Simulation summary

Q: What does GGA-PBEsol give for the Sb_Si defect (site 1 of 2) in two-layer pseudowollastonite (CaSiO3) (C2/c) (1 out of 6)?
A: The M_tot per cell is 1 μB and the largest on-site spin moment is 0.265 μB.

Task: estimate the PBEsol+SOC result for the N_O defect (next to 2 Nb) in trigonal potassium niobium bismuth oxide K3Nb2BiO9 (P-3m1) (1 out of 18).
Answer: M_tot per cell 1 μB, largest on-site spin moment 0.493 μB and maximum magnitude of the site-projected orbital moment 0.001 μB